Computed values

Compound  System  Method  Remark  Result
gas-phase reaction InH3(PH3) → InH3 + PH3  -  a collision-limit estimate on PBE0-D3(BJ)  not checked against measurements  upper bound on log10(k∞/s⁻¹) at 200 °C 11.0; upper bound on log10(k∞/s⁻¹) at 300 °C 11.8; upper bound on log10(k∞/s⁻¹) at 400 °C 12.3
the gas-phase reaction TiBr → Ti + Br  -  a collision-limit estimate on r2SCAN-D4//PBE0-D3(BJ)  not checked against measurements; a ground state's spin is unsure  upper bound on log10(k∞/s⁻¹) at 200 °C -32.8; upper bound on log10(k∞/s⁻¹) at 300 °C -24.5; upper bound on log10(k∞/s⁻¹) at 400 °C -18.7
gas-phase reaction GeHBr3 → GeBr3 + H  -  a collision-limit estimate on r2SCAN-D4//PBE0-D3(BJ)  not checked against measurements  upper bound on log10(k∞/s⁻¹) at 200 °C -15.8; upper bound on log10(k∞/s⁻¹) at 300 °C -10.1; upper bound on log10(k∞/s⁻¹) at 400 °C -6.1
the gas-phase reaction SbMe2(NEtMe) → SbMe2 + NEtMe  -  a collision-limit estimate on CCSD(T)//PBE0-D3(BJ)  not checked against measurements  upper bound on log10(k∞/s⁻¹) at 200 °C -5.1; upper bound on log10(k∞/s⁻¹) at 300 °C -0.8; upper bound on log10(k∞/s⁻¹) at 400 °C 2.2
gas-phase reaction Si(NH2)3(NMe2) → Si(NH2)3 + NMe2  -  a collision-limit estimate on PBE0-D3(BJ)  not checked against measurements  upper bound on log10(k∞/s⁻¹) at 200 °C -22.7; upper bound on log10(k∞/s⁻¹) at 300 °C -15.2; upper bound on log10(k∞/s⁻¹) at 400 °C -9.9
gas-phase reaction W(tBu)Cl5 → WCl5 + tBu  -  a collision-limit estimate on ωB97M-V//PBE0-D3(BJ)  not checked against measurements; unsure, as CCSD(T) disagrees; spin-orbit coupling is treated only roughly; at the collision or kT/h limit  upper bound on log10(k∞/s⁻¹) at 200 °C 13.0
gas-phase reaction Hf(NMe2)3(OMe) → Hf(NMe2)2(OMe) + NMe2  -  a collision-limit estimate on CCSD(T)//PBE0-D3(BJ)  not checked against measurements  upper bound on log10(k∞/s⁻¹) at 200 °C -23.1; upper bound on log10(k∞/s⁻¹) at 300 °C -15.5; upper bound on log10(k∞/s⁻¹) at 400 °C -10.2
gas-phase reaction WCl5(OH2) → WCl5 + H2O  -  a collision-limit estimate on CCSD(T)//PBE0-D3(BJ)  not checked against measurements; spin-orbit coupling is treated only roughly  upper bound on log10(k∞/s⁻¹) at 200 °C 10.0; upper bound on log10(k∞/s⁻¹) at 300 °C 11.0; upper bound on log10(k∞/s⁻¹) at 400 °C 11.8
gas-phase reaction La(acnac)3 → La(acnac)2 + acnac  acnac: 4-methylamino-3-penten-2-onato  a collision-limit estimate on ωB97M-V//PBE0-D3(BJ)  not checked against measurements; the functionals disagree widely  upper bound on log10(k∞/s⁻¹) at 200 °C -33.9; upper bound on log10(k∞/s⁻¹) at 300 °C -24.3; upper bound on log10(k∞/s⁻¹) at 400 °C -17.6
gas-phase reaction W(O)H4 → W(O)H3 + H  -  a collision-limit estimate on ωB97M-V//PBE0-D3(BJ)  not checked against measurements  upper bound on log10(k∞/s⁻¹) at 200 °C -12.0; upper bound on log10(k∞/s⁻¹) at 300 °C -6.9; upper bound on log10(k∞/s⁻¹) at 400 °C -3.3
gas-phase reaction Fe(dmp)3 → Fe(dmp)2 + dmp  dmp: 3-dimethylaminopropyl  a collision-limit estimate on r2SCAN-D4//PBE0-D3(BJ)  not checked against measurements; a ground state's spin is unsure  upper bound on log10(k∞/s⁻¹) at 200 °C 5.1; upper bound on log10(k∞/s⁻¹) at 300 °C 8.1; upper bound on log10(k∞/s⁻¹) at 400 °C 10.2
gas-phase reaction [ZnCl(NH2)]2 → 2 ZnCl(NH2)  -  a collision-limit estimate on ωB97M(2)//PBE0-D3(BJ)  not checked against measurements  upper bound on log10(k∞/s⁻¹) at 200 °C 0.9; upper bound on log10(k∞/s⁻¹) at 300 °C 4.2; upper bound on log10(k∞/s⁻¹) at 400 °C 6.4
the gas-phase reaction GaMe2(vinyl) → GaMe2 + vinyl  -  a collision-limit estimate on ωB97M(2)//PBE0-D3(BJ)  not checked against measurements  upper bound on log10(k∞/s⁻¹) at 200 °C -21.0; upper bound on log10(k∞/s⁻¹) at 300 °C -14.1; upper bound on log10(k∞/s⁻¹) at 400 °C -9.2
gas-phase reaction [AlI3]2 → 2 AlI3  -  a collision-limit estimate on CCSD(T)//PBE0-D3(BJ)  not checked against measurements  upper bound on log10(k∞/s⁻¹) at 200 °C 7.6; upper bound on log10(k∞/s⁻¹) at 300 °C 9.7; upper bound on log10(k∞/s⁻¹) at 400 °C 11.1
gas-phase reaction BH2Ph → BH2 + Ph  -  a collision-limit estimate on ωB97M(2)//PBE0-D3(BJ)  not checked against measurements  upper bound on log10(k∞/s⁻¹) at 200 °C -37.5; upper bound on log10(k∞/s⁻¹) at 300 °C -27.7; upper bound on log10(k∞/s⁻¹) at 400 °C -20.8
gas-phase reaction Fe(CO)4(NCMe) → Fe(CO)3(NCMe) + CO  NCMe: acetonitrile  a collision-limit estimate on CCSD(T)//PBE0-D3(BJ)  not checked against measurements; a ground state's spin is unsure; a large T1 diagnostic  upper bound on log10(k∞/s⁻¹) at 200 °C 5.0; upper bound on log10(k∞/s⁻¹) at 300 °C 7.6; upper bound on log10(k∞/s⁻¹) at 400 °C 9.4